Calculated properties

Task: estimate the r2SCAN result for YCH (C2/m).
Answer: formation energy -0.60 eV/atom

Task: estimate the vdW-DF-cx result for ZnHgI$_{4}$ (C2/c).
Answer: formation energy -0.39 eV/atom

Task: estimate the r2SCAN result for AlRe$_{2}$W (P6$_{3}$/mmc).
Answer: formation energy 0.13 eV/atom

Q: What does r²SCAN+rVV10 give for ZnLiNaCl$_{4}$ (Pc)?
A: The formation energy is -1.79 eV/atom.

Task: estimate the r²SCAN+rVV10 result for ilmenite-type magnesium metagermanate (R$\bar{3}$).
Answer: formation energy -2.41 eV/atom
When MgGeO3 (phase not stated) is measured, the formation enthalpy is -1208.3 kJ/mol (298 K).

Task: estimate the r2SCAN result for InBi$_{2}$S$_{4}$ (R$\bar{3}$m).
Answer: formation energy -0.41 eV/atom

Q: What does r²SCAN+rVV10 give for AuCsS (Cmcm)?
A: The formation energy is -0.89 eV/atom.

Q: What does r²SCAN+D4 give for cadmium(II) iodate (P2$_{1}$/c)?
A: The formation energy is -0.62 eV/atom.

Task: estimate the r2SCAN result for ScMg$_{2}$O$_{2}$N (I4/mmm).
Answer: formation energy -2.65 eV/atom

Q: What does r²SCAN+rVV10 give for Rb3TaO4 (Cmc21)?
A: The formation energy is -2.43 eV/atom.

Task: estimate the r²SCAN+rVV10 result for Ti6PdAl (Pm-3).
Answer: formation energy -0.28 eV/atom

Q: What does HSE06 give for gallium monoselenide (Pnnm)?
A: The formation energy is -0.60 eV/atom.
Experiment gives GaSe (phase not stated) a formation enthalpy of -161.2 kJ/mol.

Q: What does r²SCAN+rVV10 give for lead(II) titanate (R$\bar{3}$c)?
A: The formation energy is -2.58 eV/atom.
In the lab, PbTiO3 (macedonite, P4mm) shows a formation enthalpy of -1198.7 kJ/mol (298.15 K).

Task: estimate the r2SCAN result for PdTa$_{6}$Sb (Pm$\bar{3}$).
Answer: formation energy -0.09 eV/atom

Task: estimate the r²SCAN+rVV10 result for Pt3Bi2 (R-3m).
Answer: formation energy -0.18 eV/atom

Task: estimate the r²SCAN+rVV10 result for Bi$_{2}$Pd$_{2}$Rb (I4/mmm).
Answer: formation energy -0.32 eV/atom

Task: estimate the r2SCAN result for La$_{3}$BaO$_{2}$ (R$\bar{3}$m).
Answer: formation energy -1.83 eV/atom

Task: estimate the optB86b-vdW result for Te$_{2}$Se (C2).
Answer: formation energy -0.03 eV/atom

Q: What does r2SCAN give for YGe (Pnma)?
A: The formation energy is -0.98 eV/atom.

Task: estimate the PBEsol result for Cu$_{2}$Li$_{3}$P$_{2}$ (P$\bar{4}$m2).
Answer: formation energy -0.47 eV/atom

Task: estimate the PBEsol result for Th$_{3}$Y (P$\bar{6}$m2).
Answer: formation energy 0.02 eV/atom

Task: estimate the PBEsol result for CrScC$_{2}$ (Pmmn).
Answer: formation energy -0.40 eV/atom

Q: What does r²SCAN+rVV10 give for NiScAs (P6$_{3}$mc)?
A: The formation energy is -1.08 eV/atom.

Task: estimate the optB86b-vdW result for tin(II) oxide (Iba2).
Answer: formation energy -1.38 eV/atom
In experiments on SnO (P4/nmm), the formation enthalpy is -68.4 kcal/mol (single crystal, 298 K).